According to ωB97M-V//r2SCAN+rVV10, PhSH adsorbed on amorphous SiO2 with 4.1 OH per nm² (coverage 0.69 per nm², intact) (remark: the same calculation in r2SCAN+rVV10 missed its lab check; one small patch, and a learned potential made the glass; the surface is metastable, as it has a lower form) has an adsorption energy (negative if bound) of -0.98 eV.